Computed values

| Formula | Symmetry | Functional | Result |
|---|---|---|---|
| Mg2Pt3O8 | C2/m | DFT (r2SCAN) | electron effective mass at 24° from [101] 0.84 m_0; electron effective mass along b 1.7 m_0; electron effective mass at 8° from [10−1] 1.8 m_0 |
| Gd3Y5O12 | P1 | DFT (r2SCAN) | electron effective mass at 6° from [101] 0.67 m_0; conduction-band effective mass normal to that direction 0.65 m_0 |
| RbMnP3O9 | #146 | r2SCAN+U | electron eff. mass (ab plane) 0.56 m_0; electron effective mass along the c axis 0.53 m_0 |
| TlNpBr6 | R-3 | r2SCAN+rVV10 | electron eff. mass (ab plane) 2.5 m_0; electron effective mass along the c axis 2.7 m_0 |
| Sc2(SeO3)(SeO4)(TeO3) | #14 | DFT (r2SCAN) | electron effective mass at 5° from [101] 3.7 m_0; electron effective mass along b 4.3 m_0; m_e* (24° from [100]) 15 m_0 |
| Tl2PbRuF8 | #10 | DFT (r2SCAN) | electron effective mass along the c axis 16 m_0 |
| Na4CeTb3S8 | #166 | DFT (r2SCAN) | electron eff. mass (ab plane) 0.62 m_0; electron effective mass along the c axis 0.82 m_0 |
| CsPbYCl6 | P312 | r2SCAN+rVV10 | electron eff. mass (ab plane) 3.2 m_0; electron effective mass along the c axis 3.6 m_0 |
| ordered Mg0.5Zn0.5SO4 | #14 | DFT (r2SCAN) | electron effective mass along b 0.49 m_0; electron effective mass at 15° from the c axis 0.53 m_0; effective mass of electrons at an angle of 15° to the normal of the (100) plane 0.71 m_0 |
| BaAgSeI | #166 | r2SCAN+rVV10 | electron eff. mass (ab plane) 0.32 m_0; electron effective mass along the c axis 0.57 m_0 |
| NaPb2CeTe4 | #10 | r2SCAN+rVV10 | electron effective mass along b 3.4 m_0; electron effective mass at 6° from [101] 6.9 m_0; electron effective mass at 7° from [10−1] 14 m_0 |
| TeF4 | #19 | r2SCAN+rVV10 | electron effective mass along the c axis 0.77 m_0; electron effective mass along b 2.9 m_0; electron mass parallel to the a-axis 5.3 m_0 |
| Pb5Ga3F19 | #108 | DFT (r2SCAN) | electron eff. mass (ab plane) 1.6 m_0; electron effective mass along the c axis 1.1 m_0 |
| Cs3K2TlF6 | #12 | DFT (r2SCAN) | electron effective mass along the c axis 0.52 m_0; electron effective mass along b 0.81 m_0; electron effective mass perpendicular to the bc plane 7.6 m_0 |
| orthorhombic GeS2 | - | r2SCAN+rVV10 | electron mass parallel to the a-axis 1.6 m_0; electron effective mass along b 1.8 m_0; electron effective mass along the c axis 2.5 m_0 |
| (BCl3)(BI2Cl) | Pm | r2SCAN+rVV10 | electron effective mass at 7° from c* 1.7 m_0; m_e* (7° from [100]) 2.7 m_0; electron effective mass along b 8.7 m_0 |
| GaGeS | #166 | r2SCAN+rVV10 | electron eff. mass (ab plane) 0.18 m_0; electron effective mass along the c axis 0.17 m_0 |
| Ba2BiV2O7(PO4) | #14 | DFT (r2SCAN) | electron effective mass along the c axis 3.5 m_0; electron effective mass along b 5.1 m_0; electron effective mass perpendicular to the bc plane 9.6 m_0 |
| Sr6Fe5O15 | #1 | r2SCAN+U | m_e* (16° from [100]) 6.9 m_0; electron effective mass m* along a direction tilted 18° from the reciprocal axis b* 10 m_0 |
| C10H9N3O2S | #2 | r2SCAN+rVV10 | electron effective mass m_e* (7° off the b-axis) 2.1 m_0; effective mass of electrons at an angle of 21° to the normal of the (100) plane 10 m_0 |
| KAcHfO4 | #107 | DFT (r2SCAN) | electron eff. mass (ab plane) 0.43 m_0; electron effective mass along the c axis 13 m_0 |
| K3Nb3Si2O13 | #190 | DFT (r2SCAN) | electron eff. mass (ab plane) 16 m_0; electron effective mass along the c axis 0.42 m_0 |
| C20H40CoN4O12 | #2 | r2SCAN+rVV10 | electron effective mass at 2° from the c axis 6.8 m_0 |
| SrPb(CN2)Cl2 | #8 | DFT (r2SCAN) | electron effective mass along b 0.50 m_0; electron effective mass at 11° from c* 1.2 m_0; m_e* (11° from [100]) 3.8 m_0 |
| SrZr6O2F22 | #186 | DFT (r2SCAN) | electron effective mass along the c axis 22 m_0 |
| LaCuW2O8 | #2 | DFT (r2SCAN) | electron effective mass at 16° from [1−1−1] 1.1 m_0; electron effective mass at 11° from [01−1] 1.8 m_0; effective mass of electrons at an angle of 14° to the normal of the (100) plane 4.0 m_0 |
| InGaS2 | C2/c | r2SCAN+rVV10 | electron effective mass at 2° from the c axis 0.15 m_0; effective mass of electrons at an angle of 2° to the normal of the (100) plane 0.54 m_0; electron effective mass along b 0.62 m_0 |
| C12H16B2Mg | #14 | r2SCAN+rVV10 | electron effective mass along b 2.2 m_0; effective mass of electrons at an angle of 2° to the normal of the (100) plane 13 m_0; electron effective mass at 2° from the c axis 38 m_0 |
| Cu6OF11 | P1 | DFT (r2SCAN) | electron effective mass at 2° from [110] 1.4 m_0; electron effective mass at 2° from [1−10] 8.0 m_0 |
| Na3Rh3TiS8 | #166 | DFT (r2SCAN) | electron eff. mass (ab plane) 0.45 m_0; electron effective mass along the c axis 6.1 m_0 |
| HfVO4 | #13 | r2SCAN+U | electron effective mass along the c axis 3.8 m_0; electron effective mass along b 3.8 m_0 |
| KTlOsF6 | #5 | DFT (r2SCAN) | electron effective mass at 23° from the c axis 12 m_0; electron effective mass at 15° from [101] 24 m_0 |